Computed values

Within ωB97M-V/SMD//B3LYP-D4, INT2 of the aqueous Si–N bond cleavage in the Si(NHSiH3)F2–NHSiH3 silicon nitride model cluster by H3PO4 with H3O⁺ (3 further explicit waters, etchant at 1 mol/L, its parts already together, associative path; at this point: adduct) is found to have a Wiberg bond index (WBI) for the Si-N bond to the departing group of 0.44, an IAO atomic charge at the Si centre of 1.90 e, a net atomic charge of the leaving N from IAO population analysis of -0.94 e and a Si-O WBO (newly formed bond) of 0.59.
the first intermediate in the aqueous cleavage of the Si-N bond of SiCl(OH)2-NHSiH3 (a cluster model of nitride with leftover Cl) by HF2⁻ with NH4⁺ (3 further explicit waters, etchant at 1 mol/L, its parts already together, associative path; at this point: adduct) was studied in ωB97M-V/SMD//B3LYP-D4, where its Wiberg bond index (WBI) for the Si-N bond to the departing group equals 0.72, its IAO atomic charge at the Si centre equals 1.77 e, its net atomic charge of the leaving N from IAO population analysis equals -1.17 e and its Si-F WBO (newly formed bond) equals 0.46.
Within ωB97M-V/SMD//B3LYP-D4, the second transition state in the aqueous cleavage of the Si-N bond of Si(OH)3-NHSiH3 (a cluster model of silicon nitride) by acid hydrolysis with H3O⁺ (no further explicit waters, etchant at 1 mol/L, associative path; at this point: Si-N breaks) is found to have a Wiberg bond index (WBI) for the Si-N bond to the departing group of 0.05, an IAO atomic charge at the Si centre of 1.99 e and a net atomic charge of the leaving N from IAO population analysis of -1.02 e.
Within ωB97M-V/SMD//B3LYP-D4, the third transition state in the aqueous cleavage of the Si-N bond of SiF3-NHSiH3 (a cluster model of silicon nitride) by water (2 further explicit waters, in pure water, associative path; at this point: Si-O breaks and H transfer) is found to have a Wiberg bond index (WBI) for the Si-N bond to the departing group of 0.75, an IAO atomic charge at the Si centre of 1.96 e and a net atomic charge of the leaving N from IAO population analysis of -1.19 e.
TS3 of the aqueous SiF3-NHSiH3 + HF reaction (Si–N cleavage, cluster model of SiN_x) (4 further explicit waters, etchant at 1 mol/L, associative path; at this point: Si-O forms) was studied in ωB97M-V/SMD//B3LYP-D4, where its Wiberg bond index (WBI) for the Si-N bond to the departing group equals 0.48, its IAO atomic charge at the Si centre equals 2.05 e, its net atomic charge of the leaving N from IAO population analysis equals -0.96 e and its forming-bond Si–O Wiberg index equals 0.05.
Within ωB97M-V/SMD//B3LYP-D4, the second transition state in the aqueous cleavage of the Si-N bond of Si(CH3)2(NH2)-NHSiH3 (a cluster model of SiCN) by HO2⁻ (keeping its O-O bond) (3 further explicit waters, etchant at 1 mol/L, associative path; at this point: Si-N breaks and H transfer) is found to have a Wiberg bond index (WBI) for the Si-N bond to the departing group of 0.43, an IAO atomic charge at the Si centre of 1.55 e and a net atomic charge of the leaving N from IAO population analysis of -1.03 e.
Int-1 in the hydrolytic cleavage of the Si-N bond of the silicon nitride model Si(NH2)2(OH)-NHSiH3 by water in solution (1 further explicit water, in pure water, associative path; at this point: adduct) was studied in ωB97M-V/SMD//B3LYP-D4, where its Wiberg bond index (WBI) for the Si-N bond to the departing group equals 0.73, its IAO atomic charge at the Si centre equals 1.78 e and its net atomic charge of the leaving N from IAO population analysis equals -1.19 e.
Within ωB97M-V/SMD//B3LYP-D4, the first intermediate in the aqueous cleavage of the Si-N bond of Si(NH2)2(OH)-N(SiH3)2 (a cluster model of silicon nitride) by HO2⁻ (keeping its O-O bond) (3 further explicit waters, etchant at 1 mol/L, associative path; at this point: adduct) is found to have a Wiberg bond index (WBI) for the Si-N bond to the departing group of 0.67, an IAO atomic charge at the Si centre of 1.72 e and a net atomic charge of the leaving N from IAO population analysis of -1.33 e.
Within ωB97M-V/SMD//B3LYP-D4, the first transition state in the aqueous cleavage of the Si-N bond of Si(OSiH3)3-NHSiH3 (a cluster model of silicon oxynitride) by two HF (3 further explicit waters, etchant at 1 mol/L, its parts already together, associative path; at this point: Si-F forms) is found to have a Wiberg bond index (WBI) for the Si-N bond to the departing group of 0.54, an IAO atomic charge at the Si centre of 1.90 e, a net atomic charge of the leaving N from IAO population analysis of -0.96 e and a forming-bond Si–F Wiberg index of 0.12.
the first TS of the aqueous SiF3-NHSi(CH3)3 + HF reaction (Si-N bond breaking, cluster model of SiCN) (3 further explicit waters, etchant at 1 mol/L, associative path; at this point: Si-F forms and 2 H transfers) was studied in ωB97M-V/SMD//B3LYP-D4, where its Wiberg bond index (WBI) for the Si-N bond to the departing group equals 0.84, its IAO atomic charge at the Si centre equals 2.02 e, its net atomic charge of the leaving N from IAO population analysis equals -1.18 e and its forming-bond Si–F Wiberg index equals 0.18.
the first transition state in the aqueous cleavage of the Si-N bond of SiF2-NH in the ring SiF2NH(SiH2NH) (a cluster model of silicon nitride) by HF (3 further explicit waters, etchant at 1 mol/L, associative path; at this point: Si-F forms and H transfer) was studied in ωB97M-V/SMD//B3LYP-D4, where its Wiberg bond index (WBI) for the Si-N bond to the departing group equals 0.77, its IAO atomic charge at the Si centre equals 1.92 e, its net atomic charge of the leaving N from IAO population analysis equals -1.19 e and its forming-bond Si–F Wiberg index equals 0.16.
Within ωB97M-V/SMD//B3LYP-D4, the third intermediate in the aqueous cleavage of the Si-N bond of Si(NH2)(OH)2-NHSiH3 (a cluster model of silicon nitride) by HF2⁻ with NH4⁺ (3 further explicit waters, etchant at 1 mol/L, its parts already together, associative path; at this point: adduct) is found to have a Wiberg bond index (WBI) for the Si-N bond to the departing group of 0.40, an IAO atomic charge at the Si centre of 1.85 e, a net atomic charge of the leaving N from IAO population analysis of -0.94 e and a Si-F WBO (newly formed bond) of 0.55.
Within ωB97M-V/SMD//B3LYP-D4, the third intermediate in the aqueous cleavage of the Si-N bond of SiF2-NH in the ring SiF2NH(SiH2NH)3 (a cluster model of silicon nitride) by HF (3 further explicit waters, etchant at 1 mol/L, associative path; at this point: adduct) is found to have a Wiberg bond index (WBI) for the Si-N bond to the departing group of 0.42, an IAO atomic charge at the Si centre of 1.89 e, a net atomic charge of the leaving N from IAO population analysis of -0.94 e and a Si-O WBO (newly formed bond) of 0.41.
Within ωB97M-V/SMD//B3LYP-D4, the second transition state in the aqueous cleavage of the Si-N bond of Si(OH)3-NHSiH3 (a cluster model of silicon nitride) by OH⁻ (4 further explicit waters, etchant at 1 mol/L, associative path; at this point: H transfer) is found to have a Wiberg bond index (WBI) for the Si-N bond to the departing group of 0.49, an IAO atomic charge at the Si centre of 1.82 e and a net atomic charge of the leaving N from IAO population analysis of -1.05 e.
Within ωB97M-V/SMD//B3LYP-D4, aqueous F⁻ + SiF3-N(CH3)SiH3 (SiCN cluster model), fourth transition state of Si-N bond cleavage (3 further explicit waters, etchant at 1 mol/L, associative path; at this point: Si-N breaks) is found to have a Wiberg bond index (WBI) for the Si-N bond to the departing group of 0.04, an IAO atomic charge at the Si centre of 2.03 e and a net atomic charge of the leaving N from IAO population analysis of -0.85 e.